When Ac$_{2}$InSbO$_{7}$ (Imma, #74) is calculated with HSE06, the computed electronic band gap is 3.41 eV.